With PET-MAD-S 1.6 (machine-learned potential), we obtain for cubic Ag1 Cl6 Fr2 (space group Fm3̄m) a lowest Γ-point phonon frequency excluding acoustic modes (imaginary reported as negative) of 54.79 cm-1. Calculations on rhombohedral barium titanate with DFT (PBEsol) yield a lowest Γ-point phonon frequency excluding acoustic modes (imaginary reported as negative) of 164.2 cm-1, an ε∞ (isotropic average) of 5.996, an orientationally averaged refractive index in the long-wavelength limit of 2.449 and an optical birefringence (extraordinary minus ordinary) of -0.092. Measurements on BaTiO3 (P4mm) find an electronic permittivity of 5.8 (square of refractive index) and a size of the birefringence of 0.07 (single crystal). Measurements on BaTiO3 (perovskite) find a refractive index of 2.4 (optical). With DFT (PBEsol), we obtain for orthorhombic Co1 Hf3 O1 (space group Cmcm) a lowest Γ-point phonon frequency excluding acoustic modes (imaginary reported as negative) of 80.35 cm-1. Calculations on orthorhombic Al2 Au2 In1 P5 (space group C222₁) with SevenNet-0 (machine-learned potential) yield a lowest Γ-point phonon frequency excluding acoustic modes (imaginary reported as negative) of 36.89 cm-1. With rigid-ion Morse (force field), we obtain for Ti2SiGeO8 (space group Pmma) a lowest Γ-point phonon frequency excluding acoustic modes (imaginary reported as negative) of -78.26 cm-1. With r²SCAN+D3(BJ), we obtain for monoclinic C6 N6 O3 (space group P2₁/c) (at 6 GPa) a lowest Γ-point phonon frequency excluding acoustic modes (imaginary reported as negative) of 26.43 cm-1. Calculations on trigonal C1 I2 La2 (space group P3̄m1) with rev-vdW-DF2 yield a lowest Γ-point phonon frequency excluding acoustic modes (imaginary reported as negative) of -128.8 cm-1. Calculations on cubic Co1 Ta1 Ti1 W1 (space group F4̄3m) with EAM (force field) yield a lowest Γ-point phonon frequency excluding acoustic modes (imaginary reported as negative) of 146.8 cm-1. Calculations on KCd2Hg2Sb3 (space group R-3m) with PET-MAD-S 1.6 (machine-learned potential) yield a lowest Γ-point phonon frequency excluding acoustic modes (imaginary reported as negative) of 20.45 cm-1. With PET-MAD-S 1.6 (machine-learned potential), we obtain for trigonal Be1 Cd5 S3 Se3 (space group P3m1) a lowest Γ-point phonon frequency excluding acoustic modes (imaginary reported as negative) of 23.55 cm-1. Calculations on cubic Ba2 O6 Se1 Zn1 (space group Fm3̄m) with DFT (PBEsol) yield a lowest Γ-point phonon frequency excluding acoustic modes (imaginary reported as negative) of 132.1 cm-1. With PET-OMat-S (machine-learned potential), we obtain for PbMgZnSe3 (space group P3m1) a lowest Γ-point phonon frequency excluding acoustic modes (imaginary reported as negative) of 12.70 cm-1. With DFT (PBEsol), we obtain for tetragonal Pd8 Ta1 (space group I4/mmm) a lowest Γ-point phonon frequency excluding acoustic modes (imaginary reported as negative) of 113.7 cm-1. With DFT (PBEsol), we obtain for hexagonal Mo1 N2 Ta1 (space group P6̄m2) a lowest Γ-point phonon frequency excluding acoustic modes (imaginary reported as negative) of 157.0 cm-1. Calculations on orthorhombic Al1 In1 P1 Sb1 (space group Pmc2₁) with PET-OMAD-S (machine-learned potential) yield a lowest Γ-point phonon frequency excluding acoustic modes (imaginary reported as negative) of 33.88 cm-1. With DFT (PBEsol), we obtain for monoclinic Bi1 K2 O4 Sb1 (space group C2) a lowest Γ-point phonon frequency excluding acoustic modes (imaginary reported as negative) of 61.56 cm-1, an ε∞ (isotropic average) of 4.175 and an orientationally averaged refractive index in the long-wavelength limit of 2.043. With PET-OMat-S (machine-learned potential), we obtain for hexagonal Hg2 U1 (space group P6/mmm) a lowest Γ-point phonon frequency excluding acoustic modes (imaginary reported as negative) of 44.88 cm-1. Calculations on tetragonal Au3 Ba2 Ga4 Pd1 (space group P4̄m2) with DFT (PBEsol) yield a lowest Γ-point phonon frequency excluding acoustic modes (imaginary reported as negative) of 21.84 cm-1. With r2SCAN meta-GGA, we obtain for tetragonal Ge1 Pb5 S3 Se3 (space group P4/mmm) a lowest Γ-point phonon frequency excluding acoustic modes (imaginary reported as negative) of -121.6 cm-1. Calculations on Cr3Fe (space group Pm-3n) with DFT (PBEsol) (remark: doubtful) yield a lowest Γ-point phonon frequency excluding acoustic modes (imaginary reported as negative) of 157.8 cm-1. Calculations on monoclinic Co2 Cu1 Ni1 (space group P2₁/m) with EAM (force field) yield a lowest Γ-point phonon frequency excluding acoustic modes (imaginary reported as negative) of 92.35 cm-1. With MACE-MPA-0 (machine-learned potential), we obtain for trigonal Ag1 Au2 Ni1 Pd2 (space group P3m1) a lowest Γ-point phonon frequency excluding acoustic modes (imaginary reported as negative) of 47.66 cm-1. With GFN1-xTB (tight binding), we obtain for tetragonal Al4 Ga1 P5 (space group I4̄) a lowest Γ-point phonon frequency excluding acoustic modes (imaginary reported as negative) of 117.0 cm-1. Calculations on trigonal Ir7 Ni2 (space group P3̄1m) with DFT (PBEsol) yield a lowest Γ-point phonon frequency excluding acoustic modes (imaginary reported as negative) of 86.19 cm-1. Calculations on Cs3K3Sb2 (space group R-3m) with MACE-MPA-0 (machine-learned potential) yield a lowest Γ-point phonon frequency excluding acoustic modes (imaginary reported as negative) of -39.16 cm-1. Calculations on rhombohedral C1 Lu2 S1 (space group R3̄m) with PET-MAD-S 1.6 (machine-learned potential) yield a lowest Γ-point phonon frequency excluding acoustic modes (imaginary reported as negative) of 106.5 cm-1. Calculations on tetragonal V3 Zr1 (space group P4/nmm) with SevenNet-l3i5 (machine-learned potential) yield a lowest Γ-point phonon frequency excluding acoustic modes (imaginary reported as negative) of 50.62 cm-1. Calculations on rhombohedral Ca1 Ga2 Ge1 O6 (space group R3̄) with MACE-MPA-0 (machine-learned potential) yield a lowest Γ-point phonon frequency excluding acoustic modes (imaginary reported as negative) of 141.0 cm-1. With optB88-vdW, we obtain for rhombohedral carbonyl sulfide (COS) (space group R3m) (at 1.5 GPa) a lowest Γ-point phonon frequency excluding acoustic modes (imaginary reported as negative) of 135.9 cm-1. Calculations on orthorhombic Mg1 O1 Zr3 (space group Cmcm) with DFT (PBEsol) yield a lowest Γ-point phonon frequency excluding acoustic modes (imaginary reported as negative) of 96.20 cm-1. Calculations on tetragonal C2 Mo1 Si1 (space group P4̄m2) (at 2.5 GPa) with SevenNet-0 (machine-learned potential) yield a lowest Γ-point phonon frequency excluding acoustic modes (imaginary reported as negative) of 158.9 cm-1. With vdW-DF3-opt2, we obtain for distorted-rutile niobium dioxide (space group I4₁/a) a lowest Γ-point phonon frequency excluding acoustic modes (imaginary reported as negative) of 67.89 cm-1.